- CdHgZn$_{2}$S$_{4}$ in Aem2: r²SCAN mean electron mass 0.15 m_e
- Li2BeSnSe4 in I-4, at 1.5 GPa: HSE06 (remark: doubtful) mean electron mass 0.34 m_e
- Mg2CdZn2Se5 in I-4m2, +3.6% uniaxial strain along [100], other dimensions held: GGA-PBEsol mean electron mass 0.12 m_e
- Al2Te3 in Imm2: HSE06 (remark: doubtful) mean electron mass 0.38 m_e